PET-OMat-S (machine-learned potential) run on ZnPbAs2 (I-42d) finished: shear modulus (Hill average) = 23.11 GPa, Young's modulus (Hill average) = 59.41 GPa, elastic constant C11 = 63.97 GPa, elastic constant C12 = 36.26 GPa, elastic constant C13 = 36.58 GPa, elastic constant C33 = 68.39 GPa
PET-OMAD-S (machine-learned potential) run on BiInO3 (R3c) finished: shear modulus (Hill average) = 34.41 GPa, Young's modulus (Hill average) = 92.56 GPa, elastic constant C11 = 182.9 GPa, elastic constant C12 = 120.1 GPa, elastic constant C13 = 59.54 GPa, elastic constant C33 = 111.5 GPa